DFT results

Crystal, Space group, Case, Method, FWHM of the defect emission band at 300 K [eV], Huang–Rhys parameter S of the defect center
ordered Sb2Se2.25S0.75, P-1, P_S defect, "the study of a defect (r²SCAN+rVV10, along one configuration coordinate)", 0.34, 23.8
WO3 (tungsten trioxide), Pbcm, Sb_W defect, "the study of a defect (r²SCAN, along one configuration coordinate)", 0.66, 20.4
CuCdAlS3, Cm, Sb_S defect, "the study of a defect (r²SCAN, along one configuration coordinate)", 0.25, 6.7
MgB9N, R-3m, Si_N defect, "the study of a defect (r²SCAN, along one configuration coordinate)", 0.46, 8.5